{"formula": "tetragonal HfZn₂Al", "sg": "P4/mmm, tetragonal", "xc": "r²SCAN", "real permittivity ε′ at 633 nm": 6.3, "ε″(633 nm)": 18}
{"formula": "orthorhombic KAg₂Cd₂F₇", "sg": "Imm2, orthorhombic", "xc": "r²SCAN", "effective electron mass in the c direction [m_e]": 0.51, "effective mass of electrons along the crystallographic a axis [m_e]": 0.53, "electron effective mass along [010] [m_e]": 0.86}